Calculated properties

| Compound | Symmetry | Case | Theory | Result |
|---|---|---|---|---|
| Sr2La5O3N4 | I4/mmm | (112) surface | r2SCAN+rVV10 | surface energy 0.90 J m-2 |
| Sr5CaSi2O10 | C2/c | - | HSE06 | theoretical E_gap 5.46 eV |
| WC-type RuB | - | - | PBEsol | V/N 9.9 Å^3/atom |
| hexagonal Ba12Br5F19 | P-62m, hexagonal | - | r2SCAN | formation energy per atom -3.87 eV/atom |
| cubic WGa4(310) | Im-3m, cubic | - | r2SCAN | vacuum work function 4.15 eV |
| rhombohedral BaThS2(0001) | R-3m, rhombohedral | - | r2SCAN | vacuum work function 2.47 eV |
| hexagonal BaRuO3 | P6_3/mmc, hexagonal | - | r2SCAN | average surface energy of the equilibrium crystal shape 0.72 J m-2; percentage area of the main crystallographic form in the equilibrium habit 65 %; flatness of the Wulff construction 1; elongation of the Wulff polyhedron 2.35; degree of sphericity of the equilibrium crystal habit 0.85; energy of formation for a particle 5 nanometres in size -1.925 eV/atom |
| rhombohedral Ir3O8 | R-3, rhombohedral | - | r2SCAN | bulk elastic modulus 145 GPa |
| orthorhombic BaSrScGaSnO3(100) | Pbcm, orthorhombic | - | r2SCAN | surface energy 0.82 J m-2 |
| tetragonal BaRu2Sb2 | P4/nmm, tetragonal | - | r2SCAN+rVV10 | magnetization M 0.00 μB/atom |
| tetragonal Ag2MgGeSe4 | P-42m, tetragonal | - | r2SCAN+rVV10 | formation energy per atom -0.49 eV/atom |
| orthorhombic Nb7Ir2B10 | Cmmm, orthorhombic | - | r2SCAN | bulk elastic modulus 291 GPa |
| Sr2NCl | R-3m | - | HSE06 | theoretical E_gap 2.88 eV |
| monoclinic FrLiAl4Sb2Te4(001) | C2, monoclinic | - | HSE06, as a correction to r2SCAN+rVV10 | HSE06 ionization potential 4.41 eV; E_vac − EC (HSE06) 2.29 eV |
| ZrV4O12 | R-3 | - | r2SCAN+U | formation energy per atom -2.56 eV/atom |
| tetragonal Na5Al32Ge4 | P4mm, tetragonal | - | r2SCAN+rVV10 | formation energy per atom -0.05 eV/atom |
| MnGeO4 | Cmmm | (100) surface, on: cation | r2SCAN | E_ads(NH3) on a metal or metalloid ion -1.78 eV |
| orthorhombic Li2CuSiS4 | Pmn2_1, orthorhombic | - | r2SCAN | shear elastic modulus 14 GPa; Young's modulus (Y) 38 GPa |
| hexagonal MnPtAl | P6_3/mmc, hexagonal | - | r2SCAN | shear elastic modulus 56 GPa; Young's modulus (Y) 150 GPa |
| monoclinic CaTi2Ta4N10 | Cm, monoclinic | compare: mixture | RPBE | volume calculated with the RPBE functional 12.55 Å^3/atom; formation energy computed using the RPBE functional -1.009 eV/atom |
| orthorhombic SrCu2SnSe4 | Ama2, orthorhombic | - | HSEsol | theoretical lowest direct bandgap 1.53 eV; theoretical band gap with SOC 1.46 eV; volumetric mass density 5.54 g cm⁻³; energy above the lowest-energy combination of other phases 2 meV atom⁻¹ |
| trigonal Al2Ti2Se4S3 | P-3m1, trigonal | - | vdW-DF3-opt2 | volumetric mass density 4.10 g cm⁻³; energy above the lowest-energy combination of other phases 24 meV atom⁻¹; density of states at the Fermi energy 0.22 per eV per atom |
| monoclinic Ca3GeSe2S2 | Cm, monoclinic | - | r2SCAN+rVV10 | V/N 24.3 Å^3/atom |
| tetragonal Zn4Se3Cl2 | I-4m2, tetragonal | - | HSE06 | theoretical lowest direct bandgap 2.98 eV |